DFT results

| crystal | space group | functional | remark | density of states within about 0.2 eV of the Fermi level [states/eV per atom] | largest spin moment on one atom [μB] | largest orbital moment on one atom, in size [μB] |
|---|---|---|---|---|---|---|
| MnCo<sub>3</sub>Fe<sub>2</sub>Ni<sub>2</sub> | P-4m2, No. 115 | PBEsol+SOC | not the ground state | 1.132 | 2.216 | 0.063 |